1. 19H-SiC [No. 156], (0001) in-plane biaxial strain of +2.4%: r²SCAN average electron effective mass 0.39 m_0; vs expt.: unstrained SiC (phase not stated): electron mass 0.6 m_e (mean value)
2. VGa3 [No. 223], pressurized to 15 GPa: WC (remark: not the ground state) density of states N(E) averaged over approximately EF ± 0.2 eV 0.810 states/eV per atom, near-EF spin polarization 60.21 %, maximum spin magnetic moment on a single atom 0.449 Bohr magnetons
3. In3GaSe2S2 [No. 156], under biaxial strain of +3% in the (0001) plane, other dimensions fixed: LDA E_strained − E_unstrained 13.99 meV per atom, average in-plane stress (σxx + σyy)/2 (tensile > 0) 2.762 GPa
4. V2SbPSe6, 2D form: PBE (remark: doubtful) work function φ 4.99 eV
5. ZrSiO4 [No. 115]: PBE0 calculated lowest direct bandgap 4.699 eV
6. Ti3MoAl8 [No. 44], (001) in-plane biaxial strain of +3%: r²SCAN volume per atom 16.0 Å³ per atom
7. Al4P3As [No. 38], under biaxial strain of -3.6% in the (001) plane, other dimensions fixed: LDA (remark: without LO-TO splitting) highest Γ-point phonon frequency 476 cm^-1
8. VSnSe4, sheet, -1% uniaxial strain along a shortest lattice vector: PBE magnetization M 0.13 μB/atom
9. BaSrTa2O6 [No. 38], uniaxially strained by +1.6% along [100]: PET-MAD-S 1.6 (machine-learned potential) E_strained − E_unstrained 2.268 meV per atom, stress along the uniaxial loading direction (positive for tension) 3.437 GPa
10. Ca2VOsO6 [P21/c]: PBE+U lattice parameter a 5.428 Å, unit-cell edge length b 5.590 Å, unit cell dimension c 9.405 Å, lattice parameter β (conventional cell) 124.9 deg
11. BaAl2HfO6 [No. 155]: SevenNet-0+D3(BJ) (machine-learned potential) (remark: without LO-TO splitting) highest Γ-point phonon frequency 784 cm^-1
12. HfMoN2 [No. 187], (0001) in-plane biaxial strain of -2%: PBE density of states N(E) averaged over approximately EF ± 0.2 eV 0.551 states/eV per atom, E_strained − E_unstrained 13.33 meV per atom, average in-plane stress (σxx + σyy)/2 (tensile > 0) -9.586 GPa